Computed values

According to r²SCAN, an O atom (bonded to 1 In and 2 Ga; to 2 Ga and 1 Zn without the defect; 3.61 Å from the defect) at an O vacancy holding two H (charge +2; as one H on metal and a hydroxyl; the missing O was bonded to 1 In, 1 Ga and 2 Zn; nearest metals Ga at 1.9 Å, Zn at 2.1 Å, Zn at 2.5 Å, In at 2.6 Å and Ga at 3.5 Å) in melt-quenched amorphous InGaZnO4 (quench rate 3 K/ps) (remark: such values missed their lab check; a learned potential made the glass; includes a lasting rearrangement of the glass) has an oxygen-17 quadrupolar coupling C_Q of -0.93 MHz and an asymmetry parameter of the nuclear quadrupole interaction of 0.83.